Calculated properties

DFT (PBEsol) run on Sr4SSe3 in P4/mmm finished: bulk modulus = 47 GPa
HSE06 hybrid DFT run on ScTiNi4Al2 in P4/mmm finished: volume = 13.0 Å³ per atom
rVV10 run on AgH2N in P-421m finished: volume = 9.7 Å³ per atom
DFT (PBEsol) run on Na2HgSiS4 in I-42m finished: computed band gap = 1.24 eV
SevenNet-0 (machine-learned potential) run on BeCdZn2O4 in R3m finished: volume = 12.0 Å³ per atom
r2SCAN meta-GGA run on La3Sn in I4/mmm finished: formation energy = -0.52 eV per atom
HSE06 hybrid DFT run on half-Heusler YPdSb, (001)-plane biaxial strain: -3.6%, cell clamped out of plane finished: computed band gap = 0.39 eV
PET-OMat-S (machine-learned potential) run on ZrSi5N8 in F-43m finished: transverse speed of sound in a polycrystal = 4.946 km/s, elastic Debye temperature = 781.8 K
DFT (PBEsol) run on MgCd3S4 in P-43m, -1.6% biaxial strain in the (001) plane finished: computed smallest direct gap = 1.531 eV
DFT (PBEsol) run on GaSb3As4 in P-3m1 finished: volume = 22.9 Å³ per atom
HISS run on Cu3AsTe4 in I-42m, -1% uniaxial strain parallel to [100] finished: computed band gap = 0.00 eV
HSE06 hybrid DFT run on RbY2InS4 in P-6m2, +1% biaxial strain parallel to (11-20) finished: computed band gap = 2.40 eV
r2SCAN meta-GGA run on Cs5H4F in C2/m finished: computed band gap = 3.01 eV
HISS run on Hf2SnSSe5 in P3m1 finished: computed band gap = 1.37 eV
r2SCAN meta-GGA run on TiMo2Sn in Ama2 finished: density of states within about 0.2 eV of the Fermi level = 0.505 states/eV per atom
DFT (PBEsol) run on Ba5MgS6 in C2/m finished: hole mass (harmonic mean over directions) = 0.557 m_e, shear modulus (Hill average) = 23.88 GPa, Young's modulus (Hill average) = 61.32 GPa, Poisson's ratio (Hill average) = 0.284, longitudinal speed of sound in a polycrystal = 4.311 km/s